DFT results

## PtPd₂Zn₆ (C2/m), (001)-plane biaxial strain: -0.75%
r2SCAN+SOC results
density of states within about 0.2 eV of the Fermi level: 0.246 states/eV per atom

## Ti3PtSi4 (Pm)
rSCAN results
density of states within about 0.2 eV of the Fermi level: 0.568 states/eV per atom

## Ti₅WRu₄ (P4/mmm)
MS1 results
density of states within about 0.2 eV of the Fermi level: 0.429 states/eV per atom

## ZrMoWN₃ (Imm2)
r2SCAN meta-GGA results
density of states within about 0.2 eV of the Fermi level: 0.461 states/eV per atom

## V₆PdPt (Pm3̄), same cell size and shape as Ta₆PdPt
revTPSS results
density of states within about 0.2 eV of the Fermi level: 1.780 states/eV per atom

## TiPdAl (P6₃/mmc)
r2SCAN meta-GGA results
density of states within about 0.2 eV of the Fermi level: 0.711 states/eV per atom

## Ag₅Al₄ (Immm), (010)-plane biaxial strain: -2.4%
rMS-RPBEl results
density of states within about 0.2 eV of the Fermi level: 0.319 states/eV per atom

## BaSr4Y4 (I4/mmm), on the lattice of BaSr4Ca4
WC results
density of states within about 0.2 eV of the Fermi level: 2.238 states/eV per atom

## Cr₃Pt₄ (I4/mmm)
r2SCAN-L results
density of states within about 0.2 eV of the Fermi level: 1.164 states/eV per atom

## CuMg₃O₄ (R3̄m)
PBEsol+SOC results
density of states within about 0.2 eV of the Fermi level: 0.508 states/eV per atom
largest spin moment on one atom: 0.605 μB
largest orbital moment on one atom, in size: 0.081 μB

## Pb₂Sn₂AsSb₃ (C2/m)
r2SCAN meta-GGA results
density of states within about 0.2 eV of the Fermi level: 0.546 states/eV per atom

## Co₂Ni₃Pd₃ (P2/m), ε_[010] = +2%, uniaxial
BEEF-vdW results
density of states within about 0.2 eV of the Fermi level: 1.152 states/eV per atom
spin polarisation near the Fermi level: -74.59 %
largest spin moment on one atom: 1.858 μB

## Al₂CuInO₅ (P3m1)
TASK results
density of states within about 0.2 eV of the Fermi level: 0.418 states/eV per atom
spin polarisation near the Fermi level: -63.33 %
largest spin moment on one atom: 0.111 μB

## VAu3 (Pm-3m), on the lattice of VPt3
HSE06 hybrid DFT results
density of states within about 0.2 eV of the Fermi level: 0.388 states/eV per atom
spin polarisation near the Fermi level: 4.99 %
elastic constant C44: 76.88 GPa
largest spin moment on one atom: 2.675 μB

## Zr2Sn (P63/mmc)
MS2 results
remark: doubtful
density of states within about 0.2 eV of the Fermi level: 0.361 states/eV per atom

## KNdO₂ (R3̄m), (101̄0)-plane biaxial strain: +1%
DFT (PBEsol) results
density of states within about 0.2 eV of the Fermi level: 1.124 states/eV per atom
mean Fermi velocity: 0.861 10⁵ m/s
spin polarisation near the Fermi level: 100 %
largest spin moment on one atom: 2.842 μB
energy relative to the unstrained cell: 1.349 meV/atom
mean in-plane stress, positive in tension: 1.512 GPa

## 3R-TaS2 (R3m), -0.5% uniaxial strain along [1-100]
rev-vdW-DF2 results
density of states within about 0.2 eV of the Fermi level: 0.776 states/eV per atom
mean Fermi velocity: 2.619 10⁵ m/s
energy relative to the unstrained cell: 0.289 meV/atom
uniaxial stress, positive in tension: -0.876 GPa

## BaFeGeO6 (P312)
vdW-DF-C09 results
density of states within about 0.2 eV of the Fermi level: 0.426 states/eV per atom
spin polarisation near the Fermi level: 77.72 %
largest spin moment on one atom: 1.828 μB

## CoNiGeSi (Pm), +1% biaxial strain in the (001) plane, other dimensions held
DFT-LDA results
density of states within about 0.2 eV of the Fermi level: 0.361 states/eV per atom

## MoPb₂S₄Se₂ (P3̄m1)
SCAN results
remark: doubtful
density of states within about 0.2 eV of the Fermi level: 0.487 states/eV per atom

## Co₃CuAl₄ (P2/m)
DFT-LDA results
density of states within about 0.2 eV of the Fermi level: 0.537 states/eV per atom

## V₃WCo₂Ge₃ (Amm2)
HISS results
density of states within about 0.2 eV of the Fermi level: 0.405 states/eV per atom

## Ru₆PtNi₂ (P3̄m1), 1.5 GPa
TASK results
density of states within about 0.2 eV of the Fermi level: 1.169 states/eV per atom

## Pt₃AgCu₄ (P2/m)
r2SCAN meta-GGA results
density of states within about 0.2 eV of the Fermi level: 0.376 states/eV per atom